According to DFT-r2SCAN, Sc replacing Nb (Sc_Nb) (3-fold site) in niobium gallium carbide Nb3GaC2 in P63/mmc (1 in 24) has an average DOS within approximately ±0.4 eV of the Fermi level of 0.316 states/eV per atom. According to DFT-PBEsol, Ag substituting for Pd in Fe3Pd4Ni in C2/m (1 in 16) has an average DOS within approximately ±0.4 eV of the Fermi level of 0.861 states/eV per atom, a spin polarization near the Fermi level of -59.63 %, a total spin moment m_s of the cell of 43.56 μB and a largest single-site spin moment (m_max) of 3.164 μB.